Within AM05, ZrPtGe (Pnma) (+1% biaxial strain in the (001) plane, other dimensions held) is found to have a density of states within about 0.4 eV of the Fermi level of 0.310 states/eV per atom. Co1 Cu3 Ti4 (I4mm) ((001) plane strained biaxially by +0.8%) was studied in HSE06, where its theoretical band gap equals 0.00 eV. Al3 As1 P2 (C2/m) (C2/m ordering) was studied in r2SCAN, where its formation energy equals -0.33 eV per atom. Within LDA, C₄H₃Cl₂NS (P2₁/c) (external pressure of 3 GPa) is found to have an electron effective mass of 1.31 electron masses. Within rVV10, C₄H₅N₃O₅ (P1̄) (biaxially strained by +1.5% in the (001) plane, cell otherwise fixed) is found to have a theoretical band gap of 2.46 eV. Within HSE06+D3(BJ), F4 H2 Hg1 (C2/m) is found to have a theoretical band gap of 4.65 eV. Within r2SCAN, Hf2 Nb3 Te4 (Cm) (shear strain of +2.4% between the [001] and [010] directions) is found to have a theoretical band gap of 0.00 eV. Within PET-OMat-S (machine-learned potential), Co1 Pd1 Pt1 Si3 (P4mm) (external pressure of 10 GPa) is found to have a volume of 12.5 Å³ per atom.